An In atom (with a share of the trapped electrons; neighbours O at 2.18, 2.32 and 2.46 Å; nearest metal Zn at 3.08 Å; 2.35 Å from the defect) at an O vacancy holding two H (charge 0; as one H on metal and a hydroxyl; the missing O was bonded to 3 In; nearest metals In at 2.0 Å, In at 2.1 Å, In at 2.3 Å, Zn at 3.0 Å and Zn at 3.2 Å) in amorphous InGaZnO4 was studied in LAK on r2SCAN geometries (remark: such values missed their lab check, which had only other elements; a learned potential made the glass; it may ionize in a larger cell; includes a lasting rearrangement of the glass), where its QCC C_Q for In-115 equals -307 MHz and its asymmetry parameter of the nuclear quadrupole interaction equals 0.45.